Task: estimate the PET-OMat-S+D3(BJ) (machine-learned potential) result for CaCdSe2 [R-3m].
Answer: bulk modulus B 57 GPa

Task: estimate the PET-OMAD-S (machine-learned potential) result for Sr2MoO5 [C2] (at 6 GPa).
Answer: lowest optical phonon frequency at Γ (imaginary shown as negative) 128.9 cm-1

Task: estimate the DFT-HSE06 result for SrCaAg2Ni2Si4 [C222].
Answer: average volume per atom 17.7 Å3/atom

Q: What does DFT-HSE06 give for InGaAl2Sb2As2 [Cm] (+2.4% uniaxial strain along [010])?
A: The lattice constant a is 14.02 Å, the lattice parameter b is 4.349 Å, the c-axis length is 7.349 Å, the mass density is 4.763 g/cm³, the average nearest-neighbor distance is 2.552 Å and the smallest first-neighbour distance of antimony is 2.630 Å.

Q: What does DFT-HSE06 give for GaB3P3Sb [Cm]?
A: The E_f is -0.15 eV atom⁻¹.

Q: What does r2SCAN+SOC give for BaCuSnGe2 [I4mm]?
A: The average volume per atom is 23.2 Å3/atom.

Q: What does DFT-PBEsol give for AuAgIn2O4 [P-6m2] (at 4 GPa)?
A: The lowest optical phonon frequency at Γ (imaginary shown as negative) is 26.53 cm-1.

Q: What does PBEsol+SOC give for Nb2Tl [I4/mmm] (remark: without LO-TO splitting)?
A: The highest-frequency Γ mode without LO–TO splitting is 182 cm-1.